First-principles data

When InBiSe<sub>3</sub> (#11) is calculated with r2SCAN, the average volume per atom is 29 Å3/atom.
We ran HSE06 on Ta<sub>2</sub>NaKO<sub>6</sub> (#225) ((001) in-plane biaxial strain of -4.5%) and found that its average volume per atom is 12 Å3/atom.
When Zn<sub>5</sub>MgS<sub>3</sub>Te<sub>3</sub> (#156) is calculated with LDA (remark: doubtful: the gap is so narrow that the bands may be crossed or inverted), the calculated energy band gap is 0.1 eV.
We ran r2SCAN+SOC on Zn<sub>2</sub>Cd<sub>3</sub>STe<sub>4</sub> (#8) (remark: doubtful: it includes the strain energy of another functional's geometry) and found that its ΔH<sub>f</sub> is -0.6 eV per atom.